| crystal | method | remark | result |
|---|---|---|---|
| melt-quenched amorphous Y2O3-HfO2 (molar ratio 81.8:18.2) | r2SCAN+rVV10 | a learned potential made the glass; this method failed its lab check; its conductivities tend to be low | thermal conductivity (Allen-Feldman, 600 K) 1.01 W/m·K |
| melt-quenched amorphous Se42Ge31Sb16As11 | r2SCAN+rVV10 | a learned potential made the glass | mean Born effective charge of arsenic -0.44 e; mean Born effective charge of germanium 1.93 e; mean Born effective charge of antimony 1.46 e; mean Born effective charge of selenium -1.92 e |